First-principles data

RaCd2Sb2 (space group Pnma) by HSE06+D3 -> calculated least direct gap 0.68 eV, density 7.48 g/cm³, energy above competing phases -44 meV/atom
XeF2 (space group I4/mmm) by HSE06 hybrid DFT -> calculated least direct gap 4.30 eV
Al3O3(PO4) (space group R3m) by HSE06 hybrid DFT -> calculated least direct gap 7.49 eV
NaSi3As3 (space group Cmc2_1) by HSE06 hybrid DFT -> calculated least direct gap 1.68 eV
Mg4ZrN4 (space group Cmcm) by HSE06 hybrid DFT -> calculated least direct gap 2.97 eV, density 3.49 g/cm³, energy above competing phases 116 meV/atom
Pb5Bi4Sn2Te13 (space group P-1) by r2SCAN meta-GGA -> calculated least direct gap 0.64 eV
AgVWO6 (space group Cc) by r2SCAN meta-GGA -> calculated least direct gap 2.05 eV
Ge2Si4As (space group P-3m1) by HSE06 hybrid DFT -> calculated least direct gap 1.14 eV
Ta3Nb3V2Ir8Ge8 (space group Pmm2) by r2SCAN meta-GGA -> calculated least direct gap 0.81 eV
ScSbS3 (space group Pna2_1) by r2SCANh -> calculated least direct gap 2.41 eV, calculated band gap with spin-orbit coupling 2.17 eV, density 3.84 g/cm³, energy above competing phases 46 meV/atom
ZnWO4 (space group C2/m) by r2SCANh -> calculated least direct gap 4.06 eV, calculated band gap with spin-orbit coupling 3.54 eV, density 6.81 g/cm³, energy above competing phases 30 meV/atom; vs measured: ZnWO4 (P2/c): density 7.87 g/cm³
ZnInNS (space group Pmn21) by HSE06 hybrid DFT -> calculated least direct gap 1.39 eV